GGA-PBEsol run on tetragonal Ti3Mo2Al (P4/mmm) finished: wavenumber of the lowest-lying optical phonon at the Brillouin zone centre (negative if imaginary) = 101.1 cm-1
r²SCAN run on tetragonal ordered CuIn2.5Ga0.5P2S2 (I-42m) finished: calculated minimum direct energy gap = 0.445 eV